First-principles data

| Compound | Symmetry | Method | Remark | D_calc [g/cc] |
|---|---|---|---|---|
| La2RhPd3Sb4 | P-4m2 | r²SCAN | - | 8.67 |
| CsNH2SO3 | Pnma | r²SCAN | - | 3.16 |
| YCu2ScO2Se2 | P4mm | r²SCAN | elastically unstable | 6.01 |
| Sr2Pt3Al4Si | P-4m2 | r²SCAN | - | 7.55 |